DFT (LDA) gives the Bi2 Se2 Te1(100) surface (Immm) (10.6 Å thin film) (remark: doubtful: it includes the strain energy of another functional's geometry) a surface energy of 0.52 J/m².
DFT (r2SCAN) predicts that the Hf1 N2 O1 Zr1(100) surface (I4mm) (4.0 Å thin film) has a surface energy of 1.11 J/m².
DFT (PBEsol) predicts that the Al1 Cu1 Ti2(001) surface (P2₁/m) (22.5 Å thin film) has a surface energy of 2.54 J/m².
DFT (r2SCAN) predicts that the Ir1 P1 Zr2(001) surface (P2₁/m) (14.1 Å thin film) has a surface energy of 1.86 J/m².
hybrid DFT (HSE06) gives the S1 Zr3(110) surface (I4̄) (15.2 Å thin film) (remark: doubtful: it includes the strain energy of another functional's geometry) a surface energy of 1.62 J/m².
CHGNet 0.3.0 (machine-learned potential) predicts that the (110) surface of CsCl-type CaHg (Pm-3m) (13.1 Å film) has a surface energy of 0.33 J/m².
hybrid DFT (HSE06) predicts that the Mg5 P4 Sr1(112̄0) surface (P3̄m1) (8.4 Å thin film) has a surface energy of 0.89 J/m².
DFT (PBEsol) gives the (110) surface of V4Fe5Ga (P4/mmm) (6.0 Å film) a surface energy of 2.57 J/m².